Simulation summary

[HSE06] Ba3Sc4O9 (space group R-3m): high-frequency dielectric constant = 4.04, optical index n = 2.01, optical anisotropy Δn = 0.045, below-gap reflectance = 0.113, αel = 27.7 Å³ per formula unit
[r2SCAN] GaAlN2 (space group P3m1): specific heat cv at 298 K = 0.519 J/g·K